First-principles data

compound; space group; method; result
Fe14AlSi; P4/mmm; r²SCAN; "site-resolved magnetic moment (Al) -0.14 μB; site-resolved magnetic moment (Si) -0.12 μB"
Sr2AgAuSb2; P-6m2; r²SCAN+rVV10; "imaginary part of the interband dielectric function at 0.5 eV 9.3; imaginary part of the interband dielectric function at 0.75 eV 4.9; imaginary part of the interband dielectric function at 1 eV 4.8; imaginary part of the interband dielectric function at 1.25 eV 4.6; imaginary part of the interband dielectric function at 1.5 eV 4.8; imaginary part of the interband dielectric function at 2 eV 16"
Ba2Ag3ZnSb4; P-4m2; r²SCAN+rVV10; "average Bader volume per Ba atom 27.8 Å^3; average Bader volume per Ag atom 22.4 Å^3; average Bader volume per Zn atom 18.2 Å^3; average Bader volume per Sb atom 31.4 Å^3"
InCrSe3; Cmc2_1; r²SCAN+rVV10; "elastic constant C44 5.5 GPa; elastic constant C55 33.6 GPa; elastic constant C66 17.2 GPa"